{"compound": "monoclinic ZrO2", "space_group": "P2_1/c", "system": "point defect Sr_Zr, q = -2", "method": "DFT (r2SCAN)", "average Bader charge of 4 Zr atoms 3.5 Å from the defect center [e]": 2.65, "atoms-in-molecules (AIM) charge of one zirconium atom 3.6 Å from the defect's center [e]": 2.65, "atoms-in-molecules (AIM) charge of one oxygen atom 3.6 Å from the defect's center [e]": -1.30, "atoms-in-molecules (AIM) charge of one zirconium atom 4.0 Å from the defect's center [e]": 2.63, "atoms-in-molecules (AIM) charge of one oxygen atom 4.7 Å from the defect's center [e]": -1.36}